First-principles data

Fe₃Ni₁₃ (P6̄m2, hexagonal) | Meep, on r2SCAN | dense L/S contrast of the mask: 95.2 % | mask ΔBF between two pitches: 8.2 nm
YSc₄Se₆ (Cmcm, orthorhombic) | Meep, on r2SCAN | dense L/S contrast of the mask: 96.6 % | mask ΔBF between two pitches: 6.1 nm
La₂CuBi₄ (P4̄m2, tetragonal) | Meep, on r2SCAN | dense L/S contrast of the mask: 94.3 % | mask ΔBF between two pitches: 9.8 nm
Pd₁₃Te₂ (P1̄, triclinic) | Meep, on r2SCAN | dense L/S contrast of the mask: 96.1 % | mask ΔBF between two pitches: 8.2 nm
alpha-Sn (Fd-3m) | Meep, on r2SCAN+rVV10 | dense L/S contrast of the mask: 93.4 % | mask ΔBF between two pitches: 17.9 nm
Ca₃Bi₄ (Cmcm, orthorhombic) | Meep, on r2SCAN+rVV10 | dense L/S contrast of the mask: 93.1 % | mask ΔBF between two pitches: 12.8 nm
B32 NaTl | Meep, on r2SCAN | dense L/S contrast of the mask: 95.3 % | mask ΔBF between two pitches: 20.4 nm
SrIn2Bi2 (P63/mmc) | Meep, on r2SCAN+rVV10 | dense L/S contrast of the mask: 93.2 % | mask ΔBF between two pitches: 16.9 nm
BaRhBi (C2/m, monoclinic) | Meep, on r2SCAN | dense L/S contrast of the mask: 95.2 % | mask ΔBF between two pitches: 8.2 nm
SrLaBi (I4/mmm) | Meep, on r2SCAN+rVV10 | dense L/S contrast of the mask: 93.8 % | mask ΔBF between two pitches: 12.8 nm
BaPdCuAl₅ (Imm2, orthorhombic) | Meep, on r2SCAN | dense L/S contrast of the mask: 93.5 % | mask ΔBF between two pitches: 14.9 nm
SmIrSb (Pnma, orthorhombic) | Meep, on r2SCAN+rVV10 | dense L/S contrast of the mask: 96.8 % | mask ΔBF between two pitches: 5.7 nm
Sr₂NiIr₂ (P4/mbm, tetragonal) | Meep, on r2SCAN | dense L/S contrast of the mask: 93.8 % | mask ΔBF between two pitches: 13.0 nm
cubic Laves phase TiCo₂ | Meep, on r2SCAN | dense L/S contrast of the mask: 92.6 % | mask ΔBF between two pitches: 14.3 nm
CoBe₂ (Fd3̄m, cubic) | Meep, on r2SCAN | dense L/S contrast of the mask: 96.0 % | mask ΔBF between two pitches: 7.4 nm
Hf₂RuAl₃ (P6₃/mmc, hexagonal) | Meep, on r2SCAN | dense L/S contrast of the mask: 96.2 % | mask ΔBF between two pitches: 5.4 nm
SrPr₃Ir₂Ge₆ (P6/mmm, hexagonal) | Meep, on r2SCAN | dense L/S contrast of the mask: 93.7 % | mask ΔBF between two pitches: 8.0 nm
Fe₆CoGe (R3̄m, rhombohedral) | Meep, on r2SCAN | dense L/S contrast of the mask: 96.5 % | mask ΔBF between two pitches: 7.0 nm
GaSnBi (I4mm, tetragonal) | Meep, on r2SCAN+rVV10 | dense L/S contrast of the mask: 94.1 % | mask ΔBF between two pitches: 19.4 nm
Ti₂Nb₃Mo₄ (P3̄m1, trigonal) | Meep, on r2SCAN | dense L/S contrast of the mask: 90.9 % | mask ΔBF between two pitches: 14.3 nm
LiIn (Fd3̄m, cubic) | Meep, on r2SCAN | dense L/S contrast of the mask: 95.2 % | mask ΔBF between two pitches: 20.6 nm
Dy₆Mn₂₃ (Fm3̄m, cubic) | Meep, on r2SCAN | dense L/S contrast of the mask: 94.5 % | mask ΔBF between two pitches: 10.2 nm
Ti₄Co₂₅ (I4̄3m, cubic) | Meep, on r2SCAN | dense L/S contrast of the mask: 92.9 % | mask ΔBF between two pitches: 13.5 nm
CdSnBi₂ (I4̄2d, tetragonal) | Meep, on r2SCAN+rVV10 | dense L/S contrast of the mask: 93.2 % | mask ΔBF between two pitches: 15.6 nm